DFT results

## SiO2(101) (α-cristobalite, 4.9 single silanols/nm²), band of the Si-O stretch of OH bonded to Si (mixed with the bend of OH bonded to Si; motion of the slab's own bonds; 5 modes per cell) at the reacting site before the step O-H* + SiH2I2 → O-SiH2I* + HI, simulation cell of 1.6 nm²
r2SCAN+rVV10 results
remark: such values missed their lab check in r2SCAN+rVV10
min. harmonic freq. in the band: 891 cm⁻¹
highest harmonic frequency in the band: 957 cm⁻¹

## (2×1)-reconstructed Si(100) surface with each dimer atom capped by a single H, band of the rock of CH3 bonded to O (4 modes per cell) at the reacting site after the step Si-H* + SiPh(OMe)3 → Si-SiPh(OMe)2* + MeOH, simulation cell of 1.2 nm²
r2SCAN+rVV10 results
remark: the product may have lower forms
min. harmonic freq. in the band: 1168 cm⁻¹
highest harmonic frequency in the band: 1197 cm⁻¹

## hydroxylated m-HfO2(-111) (2.3 terminal OH and 2.3 μ-OH per nm²), band of the O-H stretch of hydrogen-bonded OH bonded to two Hf (3 modes per cell) at the reacting site before the step O-H* + TiCl4 → O-TiCl3* + HCl, simulation cell of 1.3 nm²
r2SCAN+rVV10 results
remark: such values missed their lab check in r2SCAN+rVV10
min. harmonic freq. in the band: 3109 cm⁻¹
highest harmonic frequency in the band: 3114 cm⁻¹

## Si3N4(0001) (β phase, clean surface), band of the rock of CH3 bonded to N (the 2nd highest in wavenumber of 3 such; 2 modes per cell) at the reacting site after the step SiMe3(NMe2) → SiMe3* + NMe2*, simulation cell of 1.5 nm²
r2SCAN+rVV10 results
remark: such values missed their lab check in r2SCAN+rVV10; the product may have lower forms
min. harmonic freq. in the band: 1119 cm⁻¹
highest harmonic frequency in the band: 1152 cm⁻¹

## clean Ru(0001) surface, band of the bend of CH bonded to two C and Ru (the 6th highest in wavenumber of 6 such; 2 modes per cell) at the reacting site before the step C5H5* + H* → CpH (earlier: CpH dissociates at a bond to H), simulation cell of 1.0 nm²
r2SCAN+rVV10 results
remark: such values missed their lab check in r2SCAN+rVV10
min. harmonic freq. in the band: 730 cm⁻¹
highest harmonic frequency in the band: 738 cm⁻¹

## clean Ir(111) surface, band of the antisymmetric deformation of CH3 bonded to C (4 modes per cell) at the reacting site after the step ZnEt2 → ZnEt* + Et*, simulation cell of 1.0 nm²
r2SCAN+rVV10 results
remark: such values missed their lab check in r2SCAN+rVV10; noisy force constants; the product may have lower forms
min. harmonic freq. in the band: 1439 cm⁻¹
highest harmonic frequency in the band: 1478 cm⁻¹